{"compound": "underdense amorphous InGaZnO4 of density 5.24 g/cm³", "system": "O atom (bonded to 1 In and 2 Ga; 3.25 Å from the defect) at an O vacancy holding one H (charge -1; as H on metal; the missing O was bonded to 2 In and 1 Ga; nearest metals In at 1.6 Å, In at 2.0 Å, In at 2.9 Å, In at 3.5 Å and Ga at 3.5 Å)", "method": "LAK on r2SCAN geometries", "remark": "such values missed their lab check; a learned potential made the glass; metals trap two of the electrons, and in HSE06 such forms are almost never as stable as charge +1", "oxygen-17 quadrupolar coupling C_Q [MHz]": 4.94}